Calculations on monoclinic Pb3BiNiNb3O13 in Cc, No. 9 (temperature: 300) with Boltzmann equation in r²SCAN yield a mean width of the phonons, as a share of their frequency, in r2SCAN at 300 K of 6.1 % and a share of the lattice thermal conductivity that is tunnelling between modes in r2SCAN at 300 K of 74 %.
With Boltzmann equation in r²SCAN, we obtain for monoclinic Pb2GeTa4O13 in P2_1, No. 4 a mean width of the phonons, as a share of their frequency, in r2SCAN at 300 K of 17.3 %.
With Boltzmann equation in r²SCAN, we obtain for MgMn4Be10As10 in C2/m (temperature: 300) a mean width of the phonons, as a share of their frequency, in r2SCAN at 300 K of 1.8 %.
With Boltzmann equation in r²SCAN, we obtain for monoclinic SrTeO3 in C2/m, No. 12 (temperature: 300) a mean width of the phonons, as a share of their frequency, in r2SCAN at 300 K of 4.1 % and a share of the lattice thermal conductivity that is tunnelling between modes in r2SCAN at 300 K of 38 %.